Calculated properties

Within r2SCAN with HSE06 band edges, carbon on the indium site in ZrAuIn (space group F-43m) (under the most favorable growth conditions for the defect) is found to have a formation energy with Fermi level in mid gap of 5.86 eV.